rVV10 predicts that Ge3O4 (space group P21/c) (-0.75% uniaxial strain along [001]) has an energy relative to the unstrained structure of 0.291 meV/atom and a uniaxial stress (tension positive) of -0.865 GPa.